DFT results

α-quartz SiO2 (P3221), Ge on Si's site next to interstitial Na, net spin 0 μB at charge +1 and 1 μB at charge 0, in a metastable form at charge +1 by DFT-r2SCAN (remark: one charge is never the lowest (negative U); this method missed its lab check) → charge-state transition level (1+/0) referenced to the VBM 4.69 eV, charge-state transition level (1+/0) under the CBM 1.91 eV
Si, Te at a substitutional site next to C at a substitutional site (Te_Si–C_Si), lowest-energy configuration for each charge state by DD-r²SCAN → charge-state transition level (1+/0) referenced to the VBM 0.50 eV, pressure coefficient of ε(+1/0) − EV -10 meV/GPa, d[EC − ε(+1/0)]/dP -7 meV/GPa